transition-state theory on PBE0-D3(BJ)//ωB97M-V run on gas-phase reaction Bi(iPr)3 → BiH(iPr)2 + propene (remark: not checked against measurements) finished: common logarithm of the unimolecular rate coefficient in the high-pressure limit (s⁻¹), 200 °C = -9.9, common logarithm of the unimolecular rate coefficient in the high-pressure limit (s⁻¹), 300 °C = -5.8, common logarithm of the unimolecular rate coefficient in the high-pressure limit (s⁻¹), 400 °C = -2.9
transition-state theory on ωB97M-V//PBE0-D3(BJ) run on gas-phase reaction Ga(OtBu) → Ga(OH) + Me2C=CH2 (remark: not checked against measurements) finished: common logarithm of the unimolecular rate coefficient in the high-pressure limit (s⁻¹), 200 °C = -15.1, common logarithm of the unimolecular rate coefficient in the high-pressure limit (s⁻¹), 300 °C = -10.1, common logarithm of the unimolecular rate coefficient in the high-pressure limit (s⁻¹), 400 °C = -6.6
transition-state theory on r2SCAN-D4//PBE0-D3(BJ) run on gas-phase reaction TiHI3 → TiI2 + HI (remark: not checked against measurements; the saddle lies below the separated products; the functionals disagree widely; the program warned about an electronic state; the products need a change of spin) finished: common logarithm of the unimolecular rate coefficient in the high-pressure limit (s⁻¹), 200 °C = -9.7, common logarithm of the unimolecular rate coefficient in the high-pressure limit (s⁻¹), 300 °C = -5.5, common logarithm of the unimolecular rate coefficient in the high-pressure limit (s⁻¹), 400 °C = -2.5
transition-state theory on CCSD(T)//PBE0-D3(BJ) run on gas-phase reaction Zn(NiPr2)2 → ZnH(NiPr2) + iPrN=CMe2 (remark: not checked against measurements) finished: common logarithm of the unimolecular rate coefficient in the high-pressure limit (s⁻¹), 200 °C = -5.7, common logarithm of the unimolecular rate coefficient in the high-pressure limit (s⁻¹), 300 °C = -2.3, common logarithm of the unimolecular rate coefficient in the high-pressure limit (s⁻¹), 400 °C = 0.1
transition-state theory on PBE0-D3(BJ) run on gas-phase reaction SnMe3Et → SnHMe3 + C2H4 (remark: not checked against measurements) finished: common logarithm of the unimolecular rate coefficient in the high-pressure limit (s⁻¹), 200 °C = -23.0, common logarithm of the unimolecular rate coefficient in the high-pressure limit (s⁻¹), 300 °C = -16.7, common logarithm of the unimolecular rate coefficient in the high-pressure limit (s⁻¹), 400 °C = -12.2
transition-state theory on r2SCAN-D4//PBE0-D3(BJ) run on the gas-phase reaction BMe2(NEt2) → BMe2(NHEt) + C2H4 (remark: not checked against measurements) finished: common logarithm of the unimolecular rate coefficient in the high-pressure limit (s⁻¹), 200 °C = -23.4, common logarithm of the unimolecular rate coefficient in the high-pressure limit (s⁻¹), 300 °C = -16.9, common logarithm of the unimolecular rate coefficient in the high-pressure limit (s⁻¹), 400 °C = -12.3
transition-state theory on r2SCAN-D4//PBE0-D3(BJ) run on gas-phase reaction TeH(NCO) → Te + HNCO (remark: not checked against measurements; the products need a change of spin) finished: common logarithm of the unimolecular rate coefficient in the high-pressure limit (s⁻¹), 200 °C = -4.3, common logarithm of the unimolecular rate coefficient in the high-pressure limit (s⁻¹), 300 °C = -1.2, common logarithm of the unimolecular rate coefficient in the high-pressure limit (s⁻¹), 400 °C = 1.0
transition-state theory on r2SCAN-D4//PBE0-D3(BJ) run on the gas-phase reaction Ge(NiPr2)4 → Ge(NHiPr)(NiPr2)3 + propene (remark: not checked against measurements) finished: common logarithm of the unimolecular rate coefficient in the high-pressure limit (s⁻¹), 200 °C = -15.2, common logarithm of the unimolecular rate coefficient in the high-pressure limit (s⁻¹), 300 °C = -10.3, common logarithm of the unimolecular rate coefficient in the high-pressure limit (s⁻¹), 400 °C = -6.8
transition-state theory on ωB97M-V//PBE0-D3(BJ) run on gas-phase reaction GeH3(NCO) → GeH2 + HNCO (remark: not checked against measurements) finished: common logarithm of the unimolecular rate coefficient in the high-pressure limit (s⁻¹), 200 °C = -14.3, common logarithm of the unimolecular rate coefficient in the high-pressure limit (s⁻¹), 300 °C = -9.4, common logarithm of the unimolecular rate coefficient in the high-pressure limit (s⁻¹), 400 °C = -6.0
transition-state theory on r2SCAN-D4//PBE0-D3(BJ) run on the gas-phase reaction BMe2(NiPr2) → BMe2(NHiPr) + propene (remark: not checked against measurements) finished: common logarithm of the unimolecular rate coefficient in the high-pressure limit (s⁻¹), 200 °C = -20.1, common logarithm of the unimolecular rate coefficient in the high-pressure limit (s⁻¹), 300 °C = -14.1, common logarithm of the unimolecular rate coefficient in the high-pressure limit (s⁻¹), 400 °C = -9.8
transition-state theory on CCSD(T)//PBE0-D3(BJ) run on gas-phase reaction Ge(NEt2)2 → Ge(NHEt)(NEt2) + C2H4 (remark: not checked against measurements) finished: common logarithm of the unimolecular rate coefficient in the high-pressure limit (s⁻¹), 200 °C = -16.2, common logarithm of the unimolecular rate coefficient in the high-pressure limit (s⁻¹), 300 °C = -11.0, common logarithm of the unimolecular rate coefficient in the high-pressure limit (s⁻¹), 400 °C = -7.4
transition-state theory on PBE0-D3(BJ) run on gas-phase reaction CrO2(NMe2)2 → CrO2H(NMe2) + MeN=CH2 (remark: not checked against measurements) finished: common logarithm of the unimolecular rate coefficient in the high-pressure limit (s⁻¹), 200 °C = -11.9, common logarithm of the unimolecular rate coefficient in the high-pressure limit (s⁻¹), 300 °C = -7.5, common logarithm of the unimolecular rate coefficient in the high-pressure limit (s⁻¹), 400 °C = -4.4
transition-state theory on PBE0-D3(BJ) run on gas-phase reaction Zn(NEt2)2 → Zn(NHEt)(NEt2) + C2H4 (remark: not checked against measurements) finished: common logarithm of the unimolecular rate coefficient in the high-pressure limit (s⁻¹), 200 °C = -14.8, common logarithm of the unimolecular rate coefficient in the high-pressure limit (s⁻¹), 300 °C = -9.7, common logarithm of the unimolecular rate coefficient in the high-pressure limit (s⁻¹), 400 °C = -6.2
transition-state theory on r2SCAN-D4//PBE0-D3(BJ) run on gas-phase reaction Sn(NEtMe)2 → SnH(NEtMe) + MeN=CHMe (remark: not checked against measurements) finished: common logarithm of the unimolecular rate coefficient in the high-pressure limit (s⁻¹), 200 °C = 0.1, common logarithm of the unimolecular rate coefficient in the high-pressure limit (s⁻¹), 300 °C = 2.4, common logarithm of the unimolecular rate coefficient in the high-pressure limit (s⁻¹), 400 °C = 4.1
transition-state theory on r2SCAN-D4//PBE0-D3(BJ) run on gas-phase reaction Zn(iBu)Cl → ZnHCl + Me2C=CH2 (remark: not checked against measurements) finished: common logarithm of the unimolecular rate coefficient in the high-pressure limit (s⁻¹), 200 °C = -7.4, common logarithm of the unimolecular rate coefficient in the high-pressure limit (s⁻¹), 300 °C = -3.8, common logarithm of the unimolecular rate coefficient in the high-pressure limit (s⁻¹), 400 °C = -1.2
transition-state theory on ωB97M-V//PBE0-D3(BJ) run on the gas-phase reaction TaH(NMe2)4 → Ta(NMe2)3 + HNMe2 (remark: not checked against measurements; the saddle lies below the separated products) finished: common logarithm of the unimolecular rate coefficient in the high-pressure limit (s⁻¹), 200 °C = -9.8, common logarithm of the unimolecular rate coefficient in the high-pressure limit (s⁻¹), 300 °C = -5.7, common logarithm of the unimolecular rate coefficient in the high-pressure limit (s⁻¹), 400 °C = -2.9